* TiSi2 (Cmcm), interstitial N, under 1 bar of N2, if no compound forms: PBEsol on rescaled r2SCAN geometries (remark: not checked against measurements) log10 of the nitrogen solubility (atoms per host atom) at 100 °C -18.1, log10 of the nitrogen solubility (atoms per host atom) at 400 °C -12.3, log10 of the nitrogen solubility (atoms per host atom) at 800 °C -9.5
* In3AlAs4 (P-43m), vanadium atom occupying an indium lattice site, ordered alloy, chemical potentials referenced to the elemental phases: r2SCAN+rVV10 with HSE06 band edges (remark: not checked against measurements) defect formation energy at mid-gap 0.61 eV, stable charge state q at midgap EF 0.00 e
* Mg-V codoped zincblende AlN with 25% and 12.5% of the cations replaced, respectively, fully relaxed, single Al30Mg12V6N48 SQS: HSE06 on r2SCAN+rVV10 geometries (remark: not checked against measurements) energy above the wurtzite phase 65.1 meV per formula unit
* O adsorbed at 0.8 per nm² on Cl-terminated Ge(111) (one Cl on each top Ge), reaction H2O(g) → O(surface) + H2(g), 1.25 nm^2 surface supercell: RPBE//r2SCAN+rVV10 (remark: r2SCAN+rVV10 missed its lab check on metals; a rebuilt layer, which a real surface needn't reach) mean energy change of the reaction on going from zero to this coverage 1.48 eV
* zinc-blende SiC, Au_Si center, 3C polytype, charge +2, spin 1/2, about C3v symmetry, nucleus: C with 4 Si at 1.87 to 1.89 Å, 2.93 Å from the atom with the most spin, mean of 3 alike: r2SCAN on HSE06 geometries (remark: in a test radical the isotropic part was over 25% off the all-electron value) isotropic ¹³C hyperfine coupling constant 13.2 MHz, b(¹³C) (where A∥ = a + 2b) 4.26 MHz
* Ba,Nb-codoped polar orthorhombic HfO2 (Pca2₁) with 6.25% Ba and 12.5% Nb on the cation sites, fully relaxed, one Hf26Nb4Ba2O64 SQS, uniform shift-across (SA) switching path through Pbcm, O passing through the cation planes: DFT (LDA) (remark: not checked against measurements) switching barrier Eb 92.8 meV per formula unit, ΔE(reversed − initial), same dopant site occupancy 2.5 meV per formula unit, ferroelectric polarization Ps along c, half of the total reversal 2P_s 62.9 μC/cm²
* single Sn atom adsorbed at a close-packed step of Nb(110): transition-state theory on RPBE with PBEsol's prefactor (remark: the same calculation in r2SCAN+rVV10 missed its lab check on barriers; the slab's magnetism may be an artefact) terrace hopping rate per path at 25 °C 7.8e+08 s⁻¹, terrace hopping rate per path at 100 °C 3.5e+09 s⁻¹, terrace hopping rate per path at 250 °C 2e+10 s⁻¹, terrace hopping rate per path at 400 °C 5.1e+10 s⁻¹
* C vacancy (V_C) near the SiO2/4H-SiC(1-100) interface, interface 1, 2.0 Å deep in SiC (4H polytype), site with Si coordination number 4: HISS (remark: one site in one model; the same calculation in HSE06 missed its lab check) effective correlation energy U_eff at charge state -1 -0.02 eV
* amorphous In-Ga-Zn oxide (In:Ga:Zn = 3:2:1), In atom (bonded to 6 O at 2.04 to 2.44 Å), defect-free, quenched sample 7: HSE06 on r2SCAN geometries (remark: such values missed their lab check, which had only other elements; a learned potential made the glass) ¹¹⁵In quadrupolar coupling constant C_Q -343 MHz
* NH2/NH-terminated β-Si3N4(0001) (6.0 NH2 nm⁻², 6.0 NH nm⁻²), band of the antisymmetric N-H stretch of weakly hydrogen-bonded NH2 bonded to Si (3 modes per cell) at the reacting site before the step N-H* + Si(nPr)(OMe)3 → N-Si(nPr)(OMe)2* + MeOH, supercell cross-section 1.5 nm²: DFT-PBEsol (remark: such values missed their lab check in r2SCAN+rVV10) intensity-weighted harmonic frequency ΣI_iω_i/ΣI_i 3509 cm-1
* monoclinic HfO2 (P21/c), Lu on Hf's site, charge +1, spin 1, about C1 symmetry, nucleus: Lu with 7 O at 2.15 to 2.35 Å, part of the defect, 2.35 Å from the atom with the most spin: DFT-HSE06 (remark: a lower, rearranged state exists; the isotropic part lacks core polarization) Fermi contact hyperfine coupling of ¹⁷⁵Lu -19.6 MHz, anisotropic ¹⁷⁵Lu hyperfine constant b (A∥ = a + 2b) 2.37 MHz
* single interstitial Mo atom in a-Ga2O3, mean of per-cell minimum-energy sites: HSE06 on r2SCAN geometries (remark: not checked against measurements; a learned potential made the glass; charge or spin leaves the guest in some cells; an electronic state is unsure; this method may prefer other sites) transition level (5+/4+) above Ev 2.06 eV